## amorphous InGaZnO4 of low density (4.75 g/cm³), hydroxyl's H at interstitial H (charge +1)
HSE06 on r2SCAN geometries results
remark: such values missed their lab check, which had only other elements; a learned potential made the glass; some sites aren't minima in HSE06; some sites include a lasting rearrangement of the glass
size of the quadrupole coupling C_Q of ²H (mean over the 4 sites where its O is bonded to 1 In, 1 Ga and 1 Zn): 0.264 MHz

## amorphous In-Ga-Zn oxide (In:Ga:Zn = 1:3:2), H on metal at an O vacancy holding one H (charge -1; with two electrons trapped on metals)
LAK on r2SCAN geometries results
remark: such values missed their lab check, which had only other elements; a learned potential made the glass; some sites may ionize in a larger cell; some sites aren't minima in HSE06; some sites include a lasting rearrangement of the glass; most sites are probably less stable than at charge +1
²H quadrupole coupling e²qQ/h (C_Q), average magnitude over 26 sites: 0.069 MHz
min abs(C_Q) for ²H over 26 sites: 0.038 MHz
²H nuclear quadrupole coupling constant C_Q (absolute value, maximum over 26 sites): 0.090 MHz
1σ width of the distribution of ²H quadrupolar coupling (C_Q) magnitudes over 26 sites: 0.015 MHz
size of the quadrupole coupling C_Q of ²H, mean over the 6 sites where it's bonded to 1 Ga: 0.080 MHz
mean magnitude of the nuclear quadrupole coupling constant C_Q of ²H over the 9 sites bonded to 1 Ga and 1 Zn: 0.071 MHz

## a-Ga₂O₃, H on metal at an O vacancy holding one H (charge +1)
DFT (r2SCAN) results
remark: such values missed their lab check, which had only other elements; a learned potential made the glass; some sites include a lasting rearrangement of the glass
²H quadrupole coupling e²qQ/h (C_Q), average magnitude over 24 sites: 0.074 MHz
min abs(C_Q) for ²H over 24 sites: 0.050 MHz
²H nuclear quadrupole coupling constant C_Q (absolute value, maximum over 24 sites): 0.094 MHz
1σ width of the distribution of ²H quadrupolar coupling (C_Q) magnitudes over 24 sites: 0.011 MHz
size of the quadrupole coupling C_Q of ²H, mean over the 8 sites where it's bonded to 1 Ga: 0.078 MHz
size of the quadrupole coupling C_Q of ²H, mean over the 15 sites where it's bonded to 2 Ga: 0.072 MHz